DFT results

We ran DD-RSH-CAM on interstitial N in CaF2 in Fm-3m (remark: a lower state may be missing; the host's gap may be too wide; this method missed its lab check) and found that its (+1/0) defect level above the top of the valence band is 6.79 eV, its (+1/0) defect level below the bottom of the conduction band is 6.55 eV, its (0/−1) defect level above the top of the valence band is 7.59 eV, its (0/−1) defect level below the bottom of the conduction band is 5.75 eV, its (−1/−2) defect level above the top of the valence band is 9.40 eV and its (−1/−2) defect level below the bottom of the conduction band is 3.94 eV. We ran r²SCAN with HSE06 band edges on interstitial Mn in ZrO2 in Pca21 (in the growth that favours it most, with chemical potentials relative to the elements of 0 eV for Mn) (remark: a lower state may be missing; not checked against measurements) and found that its formation energy in the -2 charge state with the Fermi level at the valence band maximum is 13.25 eV, its formation energy in the -3 charge state with the Fermi level at the valence band maximum is 18.44 eV and its formation energy (E_F = E_g/2) is 2.13 eV. We ran rev-vdW-DF2//r²SCAN+rVV10 on the reaction SiMe3(NMe2) → SiMe3* + NMe2* (opening one of the surface's Si-Si bonds; SiMe3(NMe2) = (dimethylamino)trimethylsilane) on silicon (100) surface, 2×1 dimer reconstruction, with one hydrogen atom on each dimer atom (1.18 nm² periodic slab model) (remark: r2SCAN+rVV10 missed its lab check on barriers) and found that its barrier height measured from the adsorbed state is 1.93 eV and its saddle-point energy relative to the isolated reactants is 1.48 eV. We ran r²SCAN+rVV10 on Si on the Zn site at the 180° domain boundary on the (21-30) plane in wurtzite ZnO (stepped IDB* (a kink each 2½ cells), propagating through movement of those kinks, net defect charge +2, one defect in each 89 Å² of wall) (remark: not checked against measurements; uncorrected for its images' field, which can attract the wall) and found that its binding energy between defect and domain wall, E_b > 0 for attraction is 0.185 eV and its absolute difference in defect energy between the two domains is 0.000 eV.